1. a-SiO2 surface at a coverage of 4.1 F nm⁻², etch step (*O)2SiF2 + H(g) → (*O)SiHF2 + *O• (H• breaking the Si-O back bond, from the Si side), site with one Si having initial d(Si–F) = 1.56, 1.58 Å and d(Si–O) = 1.60, 1.61 Å, breaking the 1.60 Å bond, cell area 1.45 nm²: r²SCAN+rVV10 (remark: one patch of a glass that a learned potential made; one site of one small amorphous model; the surface is metastable, as it has a lower form) Si-H distance at the transition state (a bond that the reaction forms) 1.50 Å, scissile Si–O bond length in the transition structure 1.96 angstrom, ν_imag(TS) (lower bound) 420 cm-1
2. β-Si3N4(0001) with 6.0 OH and 6.0 NH per nm², reaction C3H9Si* + H2 → C3H10Si + H* at a full inhibitor layer of (dimethylamino)trimethylsilane (bound by SiMe3(NMe2) + H* → SiC3H9* + C2H7N; 2.0 per nm²), 1.50 nm² cell: r²SCAN+rVV10 (remark: the slab has a lower form) Si–H separation at the saddle point for the bond that forms 1.73 angstrom, H–O separation at the saddle point for the bond that forms 1.34 angstrom, transition-state distance of the cleaved H-H bond 0.91 angstrom, d_TS(Si–O) of the bond cleaved in the reaction 2.10 angstrom, lower bound on the magnitude of the imaginary vibrational frequency at the transition state 926 cm-1, ZPE correction to E_TS (reference: separated reactants) 0.11 eV
3. Ru(0001) surface, no adsorbates or surface termination groups, reaction SiH3* → SiH2* + H* (further dissociation; following SiH4 → SiH3* + H*; the grafted Si is bonded to three Ru of the surface), surface cell area 1.01 nm²: r²SCAN+rVV10 (remark: other bonds change too) TS bond length of the Si–H bond that is cleaved 2.30 angstrom, lower bound on the imaginary vibrational wavenumber of the transition state 345 cm-1
4. amorphous Al2O3 with 7.2 OH per nm², reaction C4H12NSi* + H2 → C4H13NSi + H* at a full inhibitor layer of bis(dimethylamino)dimethylsilane (bound by SiMe2(NMe2)2 + H* → SiC4H12N* + C2H7N; 1.8 per nm²), 1.11 nm² cell: r²SCAN+rVV10 (remark: one patch of a glass that a learned potential made; the slab has a lower form) Si–H separation at the saddle point for the bond that forms 1.76 angstrom, H–O separation at the saddle point for the bond that forms 1.08 angstrom, transition-state distance of the cleaved H-H bond 1.19 angstrom, d_TS(Si–O) of the bond cleaved in the reaction 1.80 angstrom, lower bound on the magnitude of the imaginary vibrational frequency at the transition state 691 cm-1